cubic Cs<sub>2</sub>MoBr<sub>6</sub> (Fm-3m), Te substitutional on Br, substituted fraction x = 1/24
functional: r²SCAN
remark: doubtful: the cells may differ in a second way, such as a distortion that only some of them made, so their differences needn't come from the stated change
substitutional energy: 1.56 eV

PtCu2 (I41/amd), (001) surface, 11.1 Å film
functional: optB88-vdW
mean density of states in a window of roughly ±0.2 eV centred on E<sub>F</sub>: 0.454 states/eV per atom